- reaction CHF₂Cl(g) + e⁻ → CHF₂⁻(g) + Cl(g): r²SCAN-D4//ωB97X-D3(BJ) (remark: not checked against measurements) 0 K thermochemical threshold energy 3.08 eV
- fragmentation of an isolated Os(OH)₂ molecule into Os(OH)⁻ and OH upon electron attachment: PBE0-D3(BJ)//ωB97X-D3(BJ) (remark: not checked against measurements; a ground state's spin is unsure) 0 K thermochemical threshold energy 3.20 eV
- gas-phase ion-pair formation e⁻ + MoO2(NMe2)2 → MoO(NMe2)2⁺ + O⁻ + e⁻: B2GP-PLYP-D3(BJ)//ωB97X-D3(BJ) (remark: not checked against measurements) 0 K thermochemical threshold energy 11.65 eV
- gas-phase dissociative ionization e⁻ + Si(NMe2)2 → Si(NMe2) + NMe2⁺ + 2 e⁻: ωB97M-V//ωB97X-D3(BJ) (remark: not checked against measurements; a ground state's spin is unsure; the ion is taken intact, though it has a lower isomer) 0 K thermochemical threshold energy 12.42 eV
- gas-phase dissociative ionization e⁻ + HfCp2Cl2 → HfCp2Cl⁺ + Cl + 2 e⁻: r²SCAN-D4//ωB97X-D3(BJ) (remark: not checked against measurements) 0 K thermochemical threshold energy 10.60 eV
- dissociation of an isolated Si₂H₅ molecule into SiH₃SiH and H⁻ upon capture of a free electron: PBE0-D3(BJ)//ωB97X-D3(BJ) (remark: not checked against measurements) 0 K thermochemical threshold energy 2.52 eV
- gas-phase electron-impact dissociative ionization e + SnHF → SnH⁺ + F + 2e: B2GP-PLYP-D3(BJ)//ωB97X-D3(BJ) (remark: not checked against measurements) 0 K thermochemical threshold energy 12.17 eV
- the gas-phase ion-pair formation e⁻ + Si(NMe2)3(OiPr) → Si(NMe2)3⁺ + OiPr⁻ + e⁻: B2GP-PLYP-D3(BJ)//ωB97X-D3(BJ) (remark: not checked against measurements) 0 K thermochemical threshold energy 8.31 eV